Simulation summary

BAs (F-43m), slip by 1/6[11-2] on (111), glide set, ε⊥ = +3% (tension positive), work against the corresponding fixed normal stress included by r²SCAN -> magnitude of the slip vector 1.953 Å
loss of CH3 from AlH(CH3)2* to give AlH(CH3)* + CH3* on Al-terminated θ-CuAl2(001) already covered by 6.8 CH3 per nm², supercell area of 1.46 nm² by RPBE//rev-vdW-DF2 (remark: this method puts whole depositions too far uphill; the surface itself rearranges; the layer rearranges into a higher form than its reference, and a lower one may exist) -> reaction energy at infinite separation of the adsorbed species 0.27 eV